Calculated properties

With G₀W₀@r2SCAN, we obtain for Ag2S4O13 [C2] (start: r²SCAN) a minimum direct G0W0 band gap (r2SCAN starting point) of 6.50 eV and an E_g,dir − E_g (G0W0 on r2SCAN) of 0.10 eV.

Calculations on CaNiO3 [R-3c, rhombohedral] with r2SCAN meta-GGA yield a calculated band gap of 0.11 eV.